Computed values

According to r²SCAN+U, KCuCr2O8 [C2/m] has a D_calc of 3.22 g/cc.
At the r2SCAN level, NaUN2 [P63/mmc] shows a volume of 15.3 Å³ per atom.